DFT results

## amorphous B60N40 at 2.853 g/cm³
r2SCAN results
remark: a learned potential made the glass
static dielectric constant: 10.7

## amorphous La44Hf30Pb20Si6 oxide
r2SCAN results
remark: a learned potential made the glass
static dielectric constant: 22.1

## a-Al₀.₇₆Zr₀.₁₈Si₀.₀₆O₁.₆₂
r2SCAN results
remark: a learned potential made the glass
static dielectric constant: 10.6

## a-Zn₀.₆₇W₀.₂In₀.₀₇Sn₀.₀₆O₁.₄₉₅
r2SCAN results
remark: a learned potential made the glass
static dielectric constant: 13.3